SrY2O4 (space group Cmcm); MACE-MPA-0+D3(BJ) (machine-learned potential); formation energy from the elements: -3.55 eV/atom
Ti5WRu6 (space group Immm); PET-OMat-S (machine-learned potential); formation energy from the elements: -0.58 eV/atom
SrCaMoAgO6 (space group Cm); rMS-RPBEl (remark: doubtful: it includes the strain energy of another functional's geometry); formation energy from the elements: -1.86 eV/atom
hexagonal Sr2Au2PAs (space group P-6m2, hexagonal); DFT (PBEsol); formation energy from the elements: -0.94 eV/atom
trigonal Bi2O3 (space group P31c, trigonal); r2SCAN meta-GGA (remark: doubtful: it includes the strain energy of another functional's geometry); formation energy from the elements: -1.28 eV/atom [lab value: Bi2O3 (monoclinic, P21/c): formation enthalpy -574 kJ/mol (298 K)]
tetragonal MnCo4Ge6 (space group I-42m, tetragonal); DFT (PBEsol); formation energy from the elements: -0.20 eV/atom
orthorhombic TiMo2NbTe8 (space group Pmm2, orthorhombic); optB88-vdW (remark: doubtful: it includes the strain energy of another functional's geometry); formation energy from the elements: -0.35 eV/atom
rhombohedral Sn3PtS7Te (space group R3m, rhombohedral); DFT-LDA (remark: doubtful: it includes the strain energy of another functional's geometry); formation energy from the elements: -0.44 eV/atom
hexagonal Y6GaSn2 (space group P-62m, hexagonal); BEEF-vdW (remark: doubtful: it includes the strain energy of another functional's geometry); formation energy from the elements: -0.53 eV/atom
MnFeCo6Ni6 (space group P-6); HSE06 hybrid DFT (remark: doubtful: it includes the strain energy of another functional's geometry); formation energy from the elements: -0.10 eV/atom
CaBiSbO4 (space group Cm); DFT (PBEsol); formation energy from the elements: -1.84 eV/atom
orthorhombic Na3BaCa2Sb2Bi (space group Amm2, orthorhombic); HSE06 hybrid DFT; formation energy from the elements: -0.88 eV/atom
monoclinic TaNi5 (space group C2/m, monoclinic); MACE-MPA-0 (machine-learned potential); formation energy from the elements: -0.24 eV/atom
tetragonal Au2Ag (space group I4/mmm, tetragonal); BEEF-vdW; formation energy from the elements: -0.04 eV/atom
orthorhombic Ti3NbAl6Pt6 (space group Pmm2, orthorhombic); DFT (PBEsol); formation energy from the elements: -0.72 eV/atom
monoclinic VSn2PtS7Te (space group Cm, monoclinic); DFT (PBEsol); formation energy from the elements: -0.43 eV/atom
monoclinic Hf4Zn2In5 (space group P2/m, monoclinic); DFT (PBEsol); formation energy from the elements: -0.22 eV/atom
tetragonal Au4In2SnSb (space group I4/mmm, tetragonal); HSE06 hybrid DFT (remark: doubtful: it includes the strain energy of another functional's geometry); formation energy from the elements: -0.08 eV/atom
InGa5Se5S (space group Cm); r²SCAN-L (remark: doubtful: it includes the strain energy of another functional's geometry); formation energy from the elements: -0.66 eV/atom
orthorhombic GeS2 (space group Fdd2, orthorhombic); HSE06 hybrid DFT; formation energy from the elements: -0.41 eV/atom [lab value: GeS2 (phase not stated): formation enthalpy -125.4 kJ/mol (298 K)]
Ge4S2SeTe (space group R3m); r2SCAN meta-GGA; formation energy from the elements: -0.12 eV/atom
Zr2TaSe6 (space group R-3); rVV10; formation energy from the elements: -1.10 eV/atom
NbVO5 (space group P21/m); vdW-DF (remark: doubtful: it includes the strain energy of another functional's geometry); formation energy from the elements: -2.64 eV/atom
monoclinic Pd4Cu3In2 (space group C2/m, monoclinic); optB88-vdW (remark: doubtful: it includes the strain energy of another functional's geometry); formation energy from the elements: -0.26 eV/atom
Ge2Bi3SbTe8 (space group Cm); r²SCAN+rVV10 (remark: doubtful: it includes the strain energy of another functional's geometry); formation energy from the elements: -0.15 eV/atom
hexagonal Sc3Ru2PdIn3 (space group P-62m, hexagonal); MS-PBEl (remark: doubtful: it includes the strain energy of another functional's geometry); formation energy from the elements: -0.51 eV/atom
monoclinic Ga4SiO8 (space group C2/m, monoclinic); r²SCAN+D3(BJ) (remark: doubtful: it includes the strain energy of another functional's geometry); formation energy from the elements: -2.28 eV/atom
cubic TiMnRhGe (space group F-43m, cubic); HSE06 hybrid DFT (remark: doubtful: it includes the strain energy of another functional's geometry); formation energy from the elements: -0.44 eV/atom
trigonal AlSiS3 (space group P-31m, trigonal); r2SCAN meta-GGA; formation energy from the elements: -0.92 eV/atom
orthorhombic Cu2SiTe3 (space group Fdd2, orthorhombic); DFT (PBEsol); formation energy from the elements: -0.04 eV/atom
orthorhombic InAl2N3 (space group Imm2, orthorhombic); r2SCAN meta-GGA; formation energy from the elements: -1.07 eV/atom
tetragonal La2YSb2 (space group P4/mbm, tetragonal); DFT (PBEsol); formation energy from the elements: -1.07 eV/atom